Simulation summary

compound; case; functional; remark; result
aqueous cleavage of the Si-C bond of Si(OH)2-CH2 in the ring Si(OH)2CH2(SiH2CH2)2 (a cluster model of SiC or SiCO) by F⁻; 3 further explicit waters, etchant at 1 mol/L, associative path; LC-ωPBE-D3(BJ)/SMD//B3LYP-D4; "this method missed its lab check; the change with temperature is unreliable"; log10 of the per-bond transition state theory rate in s⁻¹ at 80 °C in 1 M etchant -13.5
bare (110) surface of rutile SnO₂; reaction Sn* + 2 AlCl3(g) → [2 Al in Sn's place, with 2 Cl adsorbed]* + SnCl4(g) at a top Sn atom (originally bonded to 5 O), 1.29 nm² cell; HSE06-D3(BJ)//r2SCAN+rVV10; "not checked against measurements; sensitive to the slab's thickness; the new atom lies far from the old one's site"; reaction energy for the conversion step -4.79 eV